Calculated properties

At the MEAM (force field) level, PtCo8 (space group I4/mmm) shows a volume of 11.7 Å³/atom.
According to PET-MAD-S 1.6 (machine-learned potential), Al2W5C3 (space group R-3m) (-4.5% biaxial strain in the (11-20) plane) has a volume of 12.1 Å³/atom.